First-principles data

| Formula | System | Theory | Remark | Result |
|---|---|---|---|---|
| bare Cu(111) | reaction [C4H9S]* + AlMe2(OiPr) → Me* + [C4H9S]AlMe(OiPr) (AlMe2(OiPr) = isopropoxodimethylaluminium) at a full inhibitor layer of butanethiol (bound by BuSH → C4H9S* + ½ H2; 6.1 per nm²), less one molecule per cell,, 1.48 nm² cell, gas at 10 Pa | transition-state theory on rev-vdW-DF2//r²SCAN+rVV10 | not checked against measurements; an unconfirmed saddle; the separated products may be too high; with estimated vibrations | log10 of the net rate per site in s⁻¹ at 150 °C, for this reaction in the absence of competing ones -6.3; log10 of the net rate per site in s⁻¹ at 250 °C, for this reaction in the absence of competing ones -5.4; log10 of the net rate per site in s⁻¹ at 350 °C, for this reaction in the absence of competing ones -4.8 |
| gaseous HfMe(OMe)3 | - | PBE0-D3(BJ) | - | d(Hf-C), centre to ligand 2.221 Å; d(Hf-O), centre to ligand 1.910 Å; IAO atomic charge at the Hf center 1.54 e; Bader charge of the central Hf atom 2.57 e |